Computed values

Within r²SCAN+rVV10, trisodium phosphate (Na3PO4) (I-42m, no. 121) is found to have a theoretical bandgap of 4.5 eV.

Within vdW-DF-cx, Ba3BrNaS3 (R3m, no. 160) is found to have a formation energy from the elements of -2.0 eV atom⁻¹.

AlCY (Cmcm, no. 63) was studied in DFT-PBEsol, where its average volume per atom equals 16 Å³ per atom.

Within DD-r²SCANH with spin-orbit coupling, C2O6TlY (R-3, no. 148) is found to have a theoretical bandgap of 7.3 eV.